When the reaction Mo(CH3C(CH2)(CH3)N)((CH3)3CN)(N(CH3)2)2* → Mo((CH3)3CN)(N(CH3)2)2* + CH3C(CH2)(CH3)N* on Mo(110) is calculated with harmonic transition-state theory on RPBE//rev-vdW-DF2 (remark: only an estimate, as no saddle converged), the log10 of the forward rate coefficient in s⁻¹ at 200 °C is 6.3, the log10 of the forward rate coefficient in s⁻¹ at 300 °C is 7.7, the log10 of the forward rate coefficient in s⁻¹ at 400 °C is 8.6 and the log10 of the site-normalized backward rate constant in s⁻¹ at unit coverages, 300 °C is -13.2. We ran harmonic transition-state theory on r2SCAN+rVV10//rev-vdW-DF2 on the reaction ScCp3* + H* → ScCp2* + CpH* on Al/Sc-terminated Al3Sc(111) (remark: the same calculation in rev-vdW-DF2 missed its lab check on barriers; only an estimate, as no saddle converged) and found that its log₁₀(k1/s⁻¹), forward step, per site with θ = 1 for each adsorbed reactant, T = 200 °C is -7.4, its log₁₀(k1/s⁻¹), forward step, per site with θ = 1 for each adsorbed reactant, T = 300 °C is -3.9, its log₁₀(k1/s⁻¹), forward step, per site with θ = 1 for each adsorbed reactant, T = 400 °C is -1.4 and its log10 of the site-normalized backward rate constant in s⁻¹ at unit coverages, 300 °C is -2.4. We ran harmonic transition-state theory on r2SCAN+rVV10//rev-vdW-DF2 on the reaction Si2H6* + F* → SiH3SiH2* + HF* on Si-terminated C54-TiSi2(111) (remark: the same calculation in rev-vdW-DF2 missed its lab check on barriers) and found that its log₁₀(k1/s⁻¹), forward step, per site with θ = 1 for each adsorbed reactant, T = 200 °C is -5.9, its log₁₀(k1/s⁻¹), forward step, per site with θ = 1 for each adsorbed reactant, T = 300 °C is -2.7, its log₁₀(k1/s⁻¹), forward step, per site with θ = 1 for each adsorbed reactant, T = 400 °C is -0.4 and its log10 of the site-normalized backward rate constant in s⁻¹ at unit coverages, 300 °C is 4.5. When CCNH* dissociation to CCN* + H* on the NiSi(111) surface exposing both Ni and Si is calculated with harmonic transition-state theory on RPBE//rev-vdW-DF2, the log10 of the forward rate coefficient in s⁻¹ at 200 °C is 0.2, the log10 of the forward rate coefficient in s⁻¹ at 300 °C is 2.5, the log10 of the forward rate coefficient in s⁻¹ at 400 °C is 4.2 and the log10 of the site-normalized backward rate constant in s⁻¹ at unit coverages, 300 °C is 0.1. We ran harmonic transition-state theory on RPBE//rev-vdW-DF2 on CH3CH(CH2)CH3 ligand detachment from Ir(CH3CH(CH2)CH3)F5* to give IrF5* and CH3CH(CH2)CH3* on the Al/Ir termination of IrAl(110) (remark: a bond is so stretched that an adsorbate may be little more than its pieces; the barrier may be far too high, as the path may not begin at the reactant's lowest pose; only an estimate, as no saddle converged) and found that its log10 of the forward rate coefficient in s⁻¹ at 200 °C is 5.1, its log10 of the forward rate coefficient in s⁻¹ at 300 °C is 6.4 and its log10 of the forward rate coefficient in s⁻¹ at 400 °C is 7.3. When Hf(NH2)Cl(a) → HfCl(a) + NH2(a), HfN(100), Hf/N termination is calculated with harmonic transition-state theory on rev-vdW-DF2 (remark: this method missed its lab check on barriers; the program warned about an electronic state), the log10 of the forward rate coefficient in s⁻¹ at 200 °C is -3.8, the log10 of the forward rate coefficient in s⁻¹ at 300 °C is -0.9, the log10 of the forward rate coefficient in s⁻¹ at 400 °C is 1.2 and the log10 of the site-normalized backward rate constant in s⁻¹ at unit coverages, 300 °C is 12.2. When SiH3OC(CH3)(CHC(CH3)(O))(a) fragmentation to acac(a) + SiH3(a) on (011)-oriented IrSi with a terminating layer of Si (axes chosen so that b < a < c) (acac: acetylacetonate) is calculated with harmonic transition-state theory on RPBE//rev-vdW-DF2 (remark: a lower, chelated state may have been missed; the path may rise further; it probably has a faster way to split; only an estimate, as no saddle converged; further bonds break past the saddle), the log10 of the forward rate coefficient in s⁻¹ at 200 °C is 4.4, the log10 of the forward rate coefficient in s⁻¹ at 300 °C is 6.0 and the log10 of the forward rate coefficient in s⁻¹ at 400 °C is 7.2. We ran harmonic transition-state theory on optB88-vdW//rev-vdW-DF2 on RuCl(CO)2* → RuCl(CO)* + CO* on Ru(0001) (remark: the same calculation in rev-vdW-DF2 missed its lab check on barriers) and found that its log10 of the forward rate coefficient in s⁻¹ at 200 °C is 11.6, its log10 of the forward rate coefficient in s⁻¹ at 300 °C is 11.8, its log10 of the forward rate coefficient in s⁻¹ at 400 °C is 12.0 and its log10 of the site-normalized backward rate constant in s⁻¹ at unit coverages, 300 °C is 7.3. We ran harmonic transition-state theory on optB88-vdW//rev-vdW-DF2 on the reaction Ti(N(CH3)2)CpN* + H* → TiCpN* + HN(CH3)2* on N/Ti-terminated TiN(100) (remark: the same calculation in rev-vdW-DF2 missed its lab check on barriers; the saddle is only one stage's, and another may be higher; DFT didn't follow the whole path) and found that its log₁₀(k1/s⁻¹), forward step, per site with θ = 1 for each adsorbed reactant, T = 200 °C is -2.2, its log₁₀(k1/s⁻¹), forward step, per site with θ = 1 for each adsorbed reactant, T = 300 °C is 0.8 and its log₁₀(k1/s⁻¹), forward step, per site with θ = 1 for each adsorbed reactant, T = 400 °C is 2.9. We ran harmonic transition-state theory on RPBE//rev-vdW-DF2 on Al(CH3)ClI* -> Al(CH3)I* + Cl* on γ-TiAl(110) with Al termination and found that its log10 of the forward rate coefficient in s⁻¹ at 200 °C is 10.7, its log10 of the forward rate coefficient in s⁻¹ at 300 °C is 11.0, its log10 of the forward rate coefficient in s⁻¹ at 400 °C is 11.3, its log10 of the site-normalized backward rate constant in s⁻¹ at unit coverages, 300 °C is 11.7 and its base-10 logarithm of the reactive sticking coefficient at 300 °C is 0.0. When the decomposition CH2NH2* → CH2NH* + H* over Ni-terminated δ-Ni2Si(100), indexed with b < a < c is calculated with harmonic transition-state theory on rev-vdW-DF2 (remark: this method missed its lab check on barriers), the log10 of the forward rate coefficient in s⁻¹ at 200 °C is 4.1, the log10 of the forward rate coefficient in s⁻¹ at 300 °C is 5.8, the log10 of the forward rate coefficient in s⁻¹ at 400 °C is 7.1 and the log10 of the site-normalized backward rate constant in s⁻¹ at unit coverages, 300 °C is 5.8. We ran harmonic transition-state theory on rev-vdW-DF2 on Co(CH2CHCH2)(CO)3(a) → Co(CO)3(a) + CH2CHCH2(a), CoAl(110), Al/Co termination (remark: this method missed its lab check on barriers; the program warned about an electronic state) and found that its log10 of the forward rate coefficient in s⁻¹ at 200 °C is 8.8, its log10 of the forward rate coefficient in s⁻¹ at 300 °C is 9.7, its log10 of the forward rate coefficient in s⁻¹ at 400 °C is 10.3, its log10 of the site-normalized backward rate constant in s⁻¹ at unit coverages, 300 °C is -16.9 and its base-10 logarithm of the reactive sticking coefficient at 300 °C is -2.7. We ran harmonic transition-state theory on RPBE//rev-vdW-DF2 on the surface reaction BHN(C(CH3)(NCH(CH3)2))(CH(CH3)2)(ads) → iPr-amd(ads) + BH(ads) on Co(0001) (iPr-amd: N,N'-diisopropylacetamidinate) and found that its log10 of the forward rate coefficient in s⁻¹ at 200 °C is -4.1, its log10 of the forward rate coefficient in s⁻¹ at 300 °C is -1.2, its log10 of the forward rate coefficient in s⁻¹ at 400 °C is 0.9 and its log10 of the site-normalized backward rate constant in s⁻¹ at unit coverages, 300 °C is 6.9. When dissociation of adsorbed H2 into 2 adsorbed H atoms on Al/Ni-terminated NiAl(110) is calculated with harmonic transition-state theory on rev-vdW-DF2 (remark: this method missed its lab check on barriers; DFT didn't follow the whole path), the log10 of the forward rate coefficient in s⁻¹ at 200 °C is 8.8, the log10 of the forward rate coefficient in s⁻¹ at 300 °C is 9.0, the log10 of the forward rate coefficient in s⁻¹ at 400 °C is 9.2, the log10 of the site-normalized backward rate constant in s⁻¹ at unit coverages, 300 °C is 6.9 and the base-10 logarithm of the reactive sticking coefficient at 300 °C is -2.7. We ran harmonic transition-state theory on RPBE//rev-vdW-DF2 on Cp ligand loss from Al(N(CH3)2)(Cp)* to give Al(N(CH3)2)* and adsorbed Cp on Al/Rh-terminated RhAl(110) (remark: no saddle, and the path may rise further) and found that its log10 of the forward rate coefficient in s⁻¹ at 200 °C is 11.4, its log10 of the forward rate coefficient in s⁻¹ at 300 °C is 11.5, its log10 of the forward rate coefficient in s⁻¹ at 400 °C is 11.6 and its log10 of the site-normalized backward rate constant in s⁻¹ at unit coverages, 300 °C is 8.3. When SiHF* dissociation to SiF* + H* on the CoSi(100) surface exposing both Co and Si is calculated with harmonic transition-state theory on optB88-vdW//rev-vdW-DF2 (remark: the same calculation in rev-vdW-DF2 missed its lab check on barriers), the log10 of the forward rate coefficient in s⁻¹ at 200 °C is 11.3, the log10 of the forward rate coefficient in s⁻¹ at 300 °C is 11.7, the log10 of the forward rate coefficient in s⁻¹ at 400 °C is 11.9 and the log10 of the site-normalized backward rate constant in s⁻¹ at unit coverages, 300 °C is 12.9.